r²SCAN ΔSCF on r²SCAN+rVV10 geometries predicts that a surface Ta atom (bonded to 10 Ta, and to B of the adsorbate; level with the adsorbate-free surface's top heavy atom; Ta-Ta 2.73 to 3.39 Å, Ta-adsorbate B 2.26 Å) beside reacted BCl3 (split into BCl (on Ta) and 2 × Cl (on Ta)) on clean Ta(110) surface (adsorbed at an areal density of 0.81/nm²) (remark: its lab check passed, but had no case like this; other products may be lower) has a BE(Ta 4f7/2) relative to the Fermi edge with single-line experimental calibration of 21.65 eV, a Ta 4f7/2 binding energy shift relative to the substrate peak of 0.09 eV, an initial-state contribution to the substrate-referenced tantalum 4f7/2 binding-energy shift of 0.10 eV and a Ta 4f7/2 final-state shift vs. the substrate line of -0.01 eV.
PBEsol ΔSCF on r²SCAN+rVV10 geometries predicts that a surface Ta atom (bonded to H and 3 N; level with the adsorbate-free surface's top heavy atom; one of 2 alike) beside reacted EtSH (split into C2H5 (on Ta), S (on Ta) and H (on Ta)) on bare θ-TaN(0001), ending in Ta (adsorbed at an areal density of 1.12/nm²) (remark: its lab check passed, but had no case like this; the surface is metastable, as it has a lower form; its calibration, in a metal, may not carry over; other products may be lower) has a BE(Ta 4f7/2) relative to the Fermi edge with single-line experimental calibration of 22.65 eV.